BEEF-vdW on rev-vdW-DF2 geometries gives an ordered monolayer of the phosphonic acid C8H19O3P (R-PO(OH)2 → RPO3H* + ½ H2, R = octyl) on clean ruthenium (0001) surface (molecular coverage 3.97 nm⁻², 1 per periodic cell) (remark: not checked against measurements) a monolayer formation energy per molecule from the uncoated substrate and the vapor (negative values favorable) of -1.97 eV and a work function of the unfunctionalized surface of 5.23 eV.

r2SCAN+rVV10 on rev-vdW-DF2 geometries predicts that an ordered monolayer of the thiol C4H10S (R-SH → RS* + ½ H2, R = butyl) on clean copper (111) surface (molecular coverage 3.64 nm⁻², 1 per periodic cell) (remark: not checked against measurements; without the metal adatoms that real thiolates bind) has a monolayer formation energy per molecule from the uncoated substrate and the vapor (negative values favorable) of -1.63 eV.

optB88-vdW on rev-vdW-DF2 geometries predicts that an ordered monolayer of the thiol C12H26S (R-SH → RS* + H*, R = dodecyl, H* on a surface anion) on bare monoclinic HfO2(001) (3.79 molecules per nm², 1 per cell) (remark: not checked against measurements) has a monolayer formation energy per molecule from the uncoated substrate and the vapor (negative values favorable) of -2.90 eV.

BEEF-vdW on rev-vdW-DF2 geometries predicts that an ordered monolayer of the carboxylic acid C5H10O2 (R-COOH → RCOO* + ½ H2, R = butyl) on bare TiN(100) surface (molecular coverage 3.2 nm⁻², 2 per periodic cell) (remark: not checked against measurements) has a monolayer formation energy per molecule from the uncoated substrate and the vapor (negative values favorable) of -2.27 eV and a work function of the unfunctionalized surface of 3.15 eV.

rev-vdW-DF2 predicts that an ordered monolayer of the thiol C12H23F3S (R-SH → RS* + H*, R = 12,12,12-trifluorododecyl, H* on a surface anion) on bare (001)-oriented monoclinic WO<sub>3</sub> surface (molecular coverage 3.69 nm⁻², 2 per periodic cell) (remark: not checked against measurements; protons moved, so the layer isn't quite the equation's product) has a monolayer formation energy per molecule from the uncoated substrate and the vapor (negative values favorable) of -1.87 eV and a SAM formation energy per area vs the unfunctionalized surface and gas-phase precursor (favorable when negative) of -6.9 eV/nm².

BEEF-vdW on rev-vdW-DF2 geometries predicts that an ordered monolayer of the thiol C11H24OS (R-SH → RS* + H*, R = 11-hydroxyundecyl, H* on a surface anion) on clean α-Al<sub>2</sub>O<sub>3</sub>(0001) surface (molecular coverage 3.41 nm⁻², 2 per periodic cell) (remark: not checked against measurements) has a monolayer formation energy per molecule from the uncoated substrate and the vapor (negative values favorable) of -2.00 eV.

optB88-vdW on rev-vdW-DF2 geometries gives an ordered monolayer of the phosphonic acid C6H7O3P (R-PO(OH)2 → RPO3* + H2, R = phenyl) on clean molybdenum (110) surface (molecular coverage 4.09 nm⁻², 2 per periodic cell) (remark: not checked against measurements) a monolayer formation energy per molecule from the uncoated substrate and the vapor (negative values favorable) of -3.86 eV.

optB88-vdW on rev-vdW-DF2 geometries gives an ordered monolayer of the carboxylic acid C12H24O2 (R-COOH → RCOO* + H*, R = undecyl, H* on a surface anion) on bare Cu<sub>2</sub>O(111) surface (molecular coverage 4.84 nm⁻², 3 per periodic cell) (remark: not checked against measurements; a non-stoichiometric surface may be more stable; not every molecule is bonded to the surface; protons moved, so the layer isn't quite the equation's product; includes a rearrangement of the surface) a monolayer formation energy per molecule from the uncoated substrate and the vapor (negative values favorable) of -2.60 eV.